r2SCAN predicts that Ta3Pd2 in I4/mmm (-1% biaxial strain in the (001) plane) (remark: doubtful) has a strain energy Es of 3.230 meV/atom.